First-principles data

Formula; System; Method; Remark; Result
polar orthorhombic (Pca21) Hf0.5Zr0.5O2 with Lu on 6.25% of the cation sites and compensating vacancies on 1.56% of the O sites; (001) film at +2% biaxial strain, one quasi-random Hf15Zr15Lu2O63 cell, uniform polarization reversal through the tetragonal structure; r2SCAN+rVV10; "not checked against measurements; the tetragonal structure is no minimum here, so the path may pass by others"; "energy of the switched state referenced to the as-built state, dopants staying on the same sites 9.8 meV per formula unit; P_s along c (ΔP/2) 42.6 μC cm⁻²"
CH3 adlayer on Al-terminated Ni2Al3(10-11); 1.21 nm² cell; optB88-vdW//rev-vdW-DF2; "not checked against measurements; the surface itself rearranges; may be far too high, as forms that rebuild the surface were set aside"; average adsorption energy per adsorbate at a coverage of 11.6 nm⁻² (negative if bound) -1.77 eV
hydroxylated monoclinic HfO2(-111), with 2.3 terminal OH and 2.3 bridging OH per nm²; band of the Hf-O stretch of O bonded to three Hf and Si (one mode per cell) at the reacting site after the step O-H* + SiCl4 → O-SiCl3* + HCl, 1.3 nm² cell; r2SCAN+rVV10; "the product may have lower forms; less sure, as it couples to atoms that were held"; contribution of the assigned motion to the band 44 %
(2×1)-reconstructed Si(100) surface with each dimer atom capped by a single I; etch step (*Si)2(*SiI)SiI + H2O(g) → (*Si)2SiI(OH) + *SiHI (H2O breaking the Si-Si dimer bond), 1.18 nm² cell; HSE06-D3(BJ)//r2SCAN+rVV10; "includes the strain of a crowded layer; its k-points omit Γ, so the gap may be too wide"; "calculated HOMO–LUMO gap of the thin slab before the step, including surface states 1.84 eV; E_HOMO − E_vac of the slab before reaction -5.86 eV; LUMO level of the slab before the etch step (E_vac = 0) -4.01 eV; calculated transition-state bandgap of the thin slab with surface states 1.86 eV; calculated band gap of the thin slab with adsorbed products, including surface states 1.88 eV"
a-In–Ga–Zn–O with cation ratio In:Ga:Zn = 10:1:1; "O atom (bonded to 2 In and 1 Ga; 2.79 Å from the defect) at interstitial H (charge -1; as H on metal; nearest metals In at 1.7 Å, In at 2.0 Å, In at 3.1 Å, In at 3.5 Å and Ga at 3.7 Å)"; HSE06 on r2SCAN geometries; "such values missed their lab check; a learned potential made the glass; usually not the lowest form at this charge"; C_Q(¹⁷O) 5.51 MHz
the reaction Si2H6* → 2 SiH3* on Si-terminated tetragonal MoSi2(112) precovered with 3.6 (Cp) per nm²; 1.65 nm² cell; RPBE//rev-vdW-DF2; "the barrier may be too high, as the path starts above the reactants' lowest state; the layer rearranges into a higher form than its reference, and a lower one may exist; the search may have missed a lower arrangement of the layer; the reactant is unbound in this method, so this means little"; reaction barrier measured from the adsorbed reactant 2.52 eV
a-In–Ga–Zn–O with cation ratio In:Ga:Zn = 1:3:2; "O atom (bonded to 1 In, 2 Ga and 1 Zn; 3.57 Å from the defect) at an O vacancy with one H 2.5 Å away (charge -1; as H on metal; the missing O was bonded to 2 In, 1 Ga and 1 Zn; the metals nearest to the vacant site are In at 1.8 Å, In at 1.9 Å, Ga at 2.3 Å, Zn at 2.5 Å and Zn at 3.7 Å)"; LAK on r2SCAN geometries; "such values missed their lab check; a learned potential made the glass; metals trap two of the electrons, and in HSE06 such forms are almost never as stable as charge +1; the sign means little, as η is near 1"; C_Q(¹⁷O) 2.09 MHz
Zr-doped Σ3 (112)[1-10] symmetric tilt grain boundary of fcc Al; substituting for Al 1.5 Å from the boundary plane, one solute atom per 0.78 nm²; r²SCAN; "this method missed its lab check; may depend on the cell's size"; E_seg vs. substitutional solute in bulk Al (E_seg < 0: segregation favored) -0.06 eV